First-principles data

[r²SCAN] ScTiCu₄Zn₂ [P4/mmm]: interband part of Im ε(ω) at a photon energy of 3 eV = 11, interband part of Im ε(ω) at a photon energy of 5 eV = 14
[r²SCAN] Ca2Pt2P [C2/c]: interband part of Im ε(ω) at a photon energy of 0.5 eV = 43, interband part of Im ε(ω) at a photon energy of 0.75 eV = 26, interband part of Im ε(ω) at a photon energy of 1 eV = 20, interband part of Im ε(ω) at a photon energy of 1.25 eV = 15, interband part of Im ε(ω) at a photon energy of 1.5 eV = 13, interband part of Im ε(ω) at a photon energy of 2 eV = 10